DFT results

1. MoSnO2 (space group C2/m): r²SCAN+rVV10 ΔE_f -1.38 eV per atom
2. HfAu₂ (space group P6/mmm): N12 ΔE_f -0.40 eV per atom
3. B₃AlP₂As₂ (space group R3m): DFT-LDA (remark: doubtful: it includes the strain energy of another functional's geometry) ΔE_f -0.07 eV per atom
4. Cu3BiTe4 (space group I4/mmm): r²SCAN ΔE_f 0.11 eV per atom
5. V6PtAl (space group Pm-3): PET-MAD-S 1.6 (machine-learned potential) ΔE_f -0.36 eV per atom
6. KRbAl₂S₄ (space group Pm): PET-OMAD-S (machine-learned potential) ΔE_f -1.28 eV per atom
7. SrLa₂Hg₃ (space group P4/mmm): PET-OMAD-S (machine-learned potential) ΔE_f -0.64 eV per atom
8. Si₃C (space group Imm2): r²SCAN+SOC ΔE_f 0.45 eV per atom
9. HfZrS₂Te₂ (space group P3m1): DFT-LDA ΔE_f -1.27 eV per atom
10. Hf₃TaAl₂C₂ (space group P3m1): GGA-PBEsol ΔE_f -0.70 eV per atom
11. Y₃Al₄Ge₂ (space group P6̄2m): LAK ΔE_f -0.58 eV per atom
12. Cs₂La₂ZnCdTe₆ (space group Amm2): PET-OMat-S+D3(BJ) (machine-learned potential) ΔE_f -1.12 eV per atom
13. Ag₂SnSb (space group Fm3̄m): MACE-MPA-0 (machine-learned potential) ΔE_f 0.12 eV per atom
14. Rh₃CuIn₄ (space group P4/mmm): MS1 (remark: doubtful: it includes the strain energy of another functional's geometry) ΔE_f -0.31 eV per atom
15. LaMn₂SbAs (space group Cmcm): r²SCAN (remark: doubtful) ΔE_f -0.72 eV per atom
16. TiMoC2 (space group R3m): mBEEF ΔE_f -0.53 eV per atom
17. Mg₂SiGeAs₄ (space group I4̄): r²SCAN+rVV10 ΔE_f -0.38 eV per atom
18. ordered Mg₁.₅Zn₀.₅Si (space group Pn3̄m): r²SCAN+D4 ΔE_f -0.12 eV per atom
19. Cs₃TeO₄H (space group P4̄3m): HSE ΔE_f -1.12 eV per atom
20. ZnAgGaSe2S (space group P1): HSE ΔE_f -0.68 eV per atom
21. YSc₃Ga₂N₆ (space group P2/m): SevenNet-0+D3(BJ) (machine-learned potential) ΔE_f -1.40 eV per atom
22. CdHg3ZnTe5 (space group R3m): optB88-vdW ΔE_f -0.25 eV per atom
23. WPt₄ (space group I4/m): GGA-PBEsol ΔE_f -0.29 eV per atom
24. BaPbTi₂O₆ (space group P4mm): HSE ΔE_f -2.79 eV per atom
25. Zr8AgAuIn2 (space group C2/m): GGA-PBEsol ΔE_f -0.26 eV per atom
26. VRh (space group Pm-3m): PET-OMat-S (machine-learned potential) ΔE_f -0.17 eV per atom
27. La₂AlSi (space group Pmc2₁): GGA-PBEsol ΔE_f -0.58 eV per atom
28. PtIr₃Ge₂Si₂ (space group Amm2): DFT-LDA (remark: doubtful: it includes the strain energy of another functional's geometry) ΔE_f -0.33 eV per atom
29. CuAuSn (space group I4mm): optB88-vdW ΔE_f 0.08 eV per atom
30. TiRh₂Ga (space group I4/mmm): HSE ΔE_f -1.13 eV per atom
31. Cd3HgMn2Te6 (space group P3m1): SCAN+rVV10 (remark: not the ground state) ΔE_f -0.38 eV per atom
32. WRu₃Co₂ (space group P6̄m2): r²SCAN ΔE_f 0.21 eV per atom